Calculated properties

[r2SCAN molecular dynamics] Si(100)-(2×1), with one F on each dimer atom, one impact of a neutral 50 eV Ar atom, incident along the normal, on a line that passes 1.28 Å from F 1.5 Å above the top and 1.26 Å from Si at the top, slab at 0 K, depths below the host's highest atom, negative above it (remark: one trajectory, not a mean): depth z of the projectile 0.8 fs into the simulation = -4.49 angstrom, depth z of the projectile 5 fs into the simulation = -3.84 angstrom, depth z of the projectile 9.2 fs into the simulation = -3.19 angstrom, depth z of the projectile 13.5 fs into the simulation = -2.54 angstrom, depth z of the projectile 18.1 fs into the simulation = -1.90 angstrom, depth z of the projectile 22.9 fs into the simulation = -1.28 angstrom
[r2SCAN molecular dynamics] initially bare TiN(100), after adding 8.4 Cl per nm², one impact of a neutral 25 eV Ar atom, incidence ⊥ surface, Cl 1.36 Å off the incident axis at height 2.2 Å, N 1.01 Å off it at depth 0.3 Å, slab T = 0 K, depth from the top host atom (+ below, − above) (remark: one trajectory, not a mean): depth z of the projectile 1.2 fs into the simulation = -5.57 angstrom, depth z of the projectile 7.1 fs into the simulation = -4.92 angstrom, depth z of the projectile 13 fs into the simulation = -4.27 angstrom, depth z of the projectile 19.2 fs into the simulation = -3.63 angstrom, depth z of the projectile 25.9 fs into the simulation = -2.99 angstrom, depth z of the projectile 33.3 fs into the simulation = -2.39 angstrom
[r2SCAN molecular dynamics] clean W(100), one impact of a neutral 25 eV He atom, normal incidence, impact parameters 0.90 Å to top-layer W and 1.31 Å to W at depth 1.5 Å, slab at 0 K, depth measured from the topmost host atom, positive inward (remark: one trajectory, not a mean): depth z of the projectile 12.7 fs into the simulation = 0.01 angstrom, depth z of the projectile 15.1 fs into the simulation = 0.29 angstrom, depth z of the projectile 40.7 fs into the simulation = 1.00 angstrom, depth z of the projectile 47.9 fs into the simulation = 2.34 angstrom, depth z of the projectile 96.4 fs into the simulation = 5.27 angstrom, depth z of the projectile 191.6 fs into the simulation = 5.30 angstrom
[r2SCAN molecular dynamics] rearranged form of amorphous Al2O3 with F, one impact of a neutral 25 eV Ar atom, incident along the normal, on a line that passes 0.41 Å from Al 1.6 Å below the top and 1.94 Å from O 0.8 Å below the top, slab at 0 K, depths below the host's highest atom, negative above it (remark: one trajectory, not a mean; a learned potential made the glass): depth z of the projectile 1.2 fs into the simulation = -2.24 angstrom, depth z of the projectile 7.1 fs into the simulation = -1.59 angstrom, depth z of the projectile 13 fs into the simulation = -0.94 angstrom, depth z of the projectile 19 fs into the simulation = -0.31 angstrom, depth z of the projectile 25.4 fs into the simulation = 0.22 angstrom, depth z of the projectile 28.3 fs into the simulation = 0.36 angstrom
[r2SCAN molecular dynamics] monolayer of WS2, one impact of a neutral 25 eV Ar atom, incident along the normal, aimed at a point 0.1 Å from the middle of the widest gap between the top atoms, on a line that passes 1.73 Å from S at the top and 1.87 Å from S at the top, slab at 0 K, depths below the host's highest atom, negative above it (remark: one trajectory, not a mean): depth z of the projectile 1.2 fs into the simulation = -3.27 angstrom, depth z of the projectile 7.1 fs into the simulation = -2.62 angstrom, depth z of the projectile 13.1 fs into the simulation = -1.97 angstrom, depth z of the projectile 19.3 fs into the simulation = -1.33 angstrom, depth z of the projectile 26.5 fs into the simulation = -0.69 angstrom, depth z of the projectile 39.7 fs into the simulation = 0.04 angstrom
[r2SCAN molecular dynamics] monolayer MoS₂, one impact of a neutral 25 eV Ne atom, normally incident, aimed 1.44 Å from one top-layer S atom and 1.89 Å from another, substrate temperature 0 K, depths relative to the highest substrate atom, negative above it (remark: one trajectory, not a mean): depth z of the projectile 0.8 fs into the simulation = -2.92 angstrom, depth z of the projectile 5 fs into the simulation = -2.27 angstrom, depth z of the projectile 9.3 fs into the simulation = -1.62 angstrom, depth z of the projectile 13.7 fs into the simulation = -0.98 angstrom, depth z of the projectile 16.6 fs into the simulation = -0.59 angstrom, depth z of the projectile 18.7 fs into the simulation = -0.34 angstrom
[r2SCAN molecular dynamics] rearranged amorphous Si₃N₄ with F and NH, one impact of a neutral 25 eV Br atom, straight down the normal, aimed 1.77 Å off the H atom sitting 0.7 Å above the top and 1.30 Å off the N atom at the top, slab at 0 K, depth measured downward from the host's highest atom, negative above (remark: one trajectory, not a mean; a learned potential made the glass): depth z of the projectile 1.2 fs into the simulation = -3.31 angstrom, depth z of the projectile 9.2 fs into the simulation = -2.68 angstrom, depth z of the projectile 17.3 fs into the simulation = -2.05 angstrom, depth z of the projectile 25.4 fs into the simulation = -1.43 angstrom, depth z of the projectile 35.1 fs into the simulation = -0.74 angstrom, depth z of the projectile 46 fs into the simulation = -0.12 angstrom
[r2SCAN molecular dynamics] bare MgO(100), one impact of a neutral 25 eV H atom, incident along the normal, aimed at a point 0.1 Å from the highest Mg atom, on a line that passes 0.10 Å from Mg at the top and 0.09 Å from O 2.1 Å below the top, slab at 0 K, depths below the host's highest atom, negative above it (remark: the pseudopotentials make the closest collision's repulsion too high; one trajectory, not a mean): depth z of the projectile 5.6 fs into the simulation = -0.95 angstrom, depth z of the projectile 6.6 fs into the simulation = -1.52 angstrom, depth z of the projectile 7.6 fs into the simulation = -2.09 angstrom, depth z of the projectile 8.5 fs into the simulation = -2.66 angstrom, depth z of the projectile 9.5 fs into the simulation = -3.22 angstrom
[r2SCAN molecular dynamics] amorphous SiO₂ with OSiMe3 and OH coverages of 2.1 and 2.1 nm⁻² respectively, one impact of a neutral 50 eV Ar atom, normal impact, aimed 0.1 Å from the top Si atom, perpendicular distances of the path 1.55 Å to H 1.8 Å above the top and 1.67 Å to H 1.9 Å above the top, slab temperature 0 K, depth zero at the host's highest atom, positive into the slab, negative above (remark: one trajectory, not a mean; a learned potential made the glass): depth z of the projectile 24.6 fs into the simulation = -1.12 angstrom, depth z of the projectile 51.1 fs into the simulation = -1.36 angstrom, depth z of the projectile 74.4 fs into the simulation = -1.85 angstrom
[r2SCAN molecular dynamics] clean Cu(111), one impact of a neutral 25 eV Cl atom, normal incidence, aimed 0.1 Å from the topmost Cu atom, impact parameters 0.10 Å to top-layer Cu and 1.36 Å to Cu lying 2.1 Å below the top, slab temperature 0 K, depth measured from the topmost host atom (negative above it) (remark: one trajectory, not a mean): depth z of the projectile 0.7 fs into the simulation = -3.26 angstrom, depth z of the projectile 5.9 fs into the simulation = -2.63 angstrom, depth z of the projectile 11 fs into the simulation = -2.00 angstrom, depth z of the projectile 16.5 fs into the simulation = -1.38 angstrom, depth z of the projectile 18.7 fs into the simulation = -1.23 angstrom, depth z of the projectile 32.6 fs into the simulation = -1.59 angstrom
[r2SCAN molecular dynamics] Si₀.₅Ge₀.₅(100)-2×1 passivated with one chlorine atom per dimer atom, one impact of a neutral 50 eV Ar atom, incidence normal to the surface, impact site 0.1 Å from the uppermost Si atom, passing 0.64 Å from Cl sitting 1.9 Å above the top and 0.10 Å from Si sitting at the top, target at 0 K, taken at the strongest force on the projectile (remark: the slab is thin for this impact; one trajectory, not a mean): projectile depth below the topmost host atom (negative if above) = -2.98 angstrom
[r2SCAN molecular dynamics] clean Mo(110), one impact of a neutral 35 eV Ar atom, θ_i = 0° from the normal, aim point 0.1 Å off the center of the widest top-layer gap, impact parameter b = 1.56 Å (top Mo) and 1.72 Å (top Mo), T_slab = 0 K, depth = 0 at the topmost host atom, positive downward (remark: one trajectory, not a mean): depth z of the projectile 1 fs into the simulation = -3.92 angstrom, depth z of the projectile 6 fs into the simulation = -3.27 angstrom, depth z of the projectile 11 fs into the simulation = -2.62 angstrom, depth z of the projectile 16.1 fs into the simulation = -1.97 angstrom, depth z of the projectile 21.3 fs into the simulation = -1.32 angstrom, depth z of the projectile 27.1 fs into the simulation = -0.69 angstrom